1. Cd₂PCl₂ (P2₁/c): hybrid DFT (HSE06) computed least direct gap 2.44 eV
2. MgCu5 (F-43m): DFT (r2SCAN) bulk modulus 123 GPa
3. GaCuTm (Pnma): DFT (r2SCAN) bulk modulus 95 GPa
4. Ti₂GeSi₃ (C222₁), O at an interstitial site (Oᵢ): DFT (r2SCAN) binding energy of one added O atom 1.35 eV, volume that one added O atom takes up 10.7 Å³, change of the cell's net moment with one O atom added 0.00 μB
5. Nb₄Tl₄O₁₃ (F4̄3m): DFT (r2SCAN) bulk modulus 143 GPa
6. Pt₃La₄Te (Cmcm), (0 1 0) slab: r²SCAN+rVV10 surface energy 0.42 J/m2
7. ZrMg₂N₂ (P3̄m1): r²SCAN+rVV10 bulk modulus 121 GPa
8. Cr₂Cu₅O₁₀ (P1̄): r²SCAN+U+rVV10 largest atomic moment 0.68 μB, magnetisation 0.00 T, lead of parallel spins over the best other order -76 meV per magnetic atom